Calculated properties

Task: estimate the PET-MAD-S 1.6 (machine-learned potential) result for a (100) slab of WTi₂Si₂ (P4/mbm, no. 127) (9.7 Å film).
Answer: γ_surf 2.85 J m⁻²

Q: What does r2SCAN+D3(BJ)+SOC give for the (010) surface of eta-AuSn4 (Ccce) (17.6 Å film)?
A: The γ_surf is 0.64 J m⁻².

Task: estimate the DFT (LDA) result for the (110) surface of InBN2 (I-42d) (9.5 Å film) (remark: doubtful: it includes the strain energy of another functional's geometry).
Answer: γ_surf 1.55 J m⁻²

Task: estimate the DFT (LDA) result for V_Cl⁰ (site 2 of 2) in TlK₂Cl₃ (Immm, no. 71) (30-atom cell).
Answer: total spin magnetic moment of the cell 1 Bohr magnetons and maximum atom-resolved spin moment 0.385 Bohr magnetons